DFT results

| Formula | Space group | Theory | Remark | Minimum first-shell distance around C [Å] | Distance from C to its farthest first-shell neighbor [Å] |
|---|---|---|---|---|---|
| C12O12Ru4S4 | I-43m | r2SCAN+rVV10 | doubtful | 1.141 | 1.141 |
| C3Mo4Ta2 | C2/m | r²SCAN | - | 2.109 | 2.165 |
| C4H5F2NO2 | P2_1/c | r2SCAN+D3(BJ) | - | 1.087 | 1.506 |
| C5H4O3 | P2_1/c | HSE06+D3 | - | 1.075 | 1.453 |
| C22H14N2 | P2_1/c | HSE06+D3 | - | 1.078 | 1.446 |
| C5FeO5 | C2/c | HSE06+D3 | - | 1.141 | 1.146 |
| C20H18 | C2 | HSE06+D3 | - | 1.082 | 1.506 |
| C16H8Br8GaS4Se8 | C2/c | r2SCAN+D3(BJ) | - | 1.089 | 1.358 |